First-principles data

At the r²SCAN+rVV10 level, RaBa2Sb2 (Pnma) shows a ΔE for decomposition yielding solid Sb of 2.34 eV per Sb atom.